With MVS, we obtain for Sr on the La site (SrLa) in CaLa2Pd3 (P4/mmm) (1 in 8) a density of states within about 0.4 eV of the Fermi level of 0.571 states/eV per atom.